Computed values

tetragonal Cs2ClBr in P4/mmm, tetragonal, under biaxial strain of +3.6% in the (001) plane by DFT (PBEsol) => volume 38 Å³/atom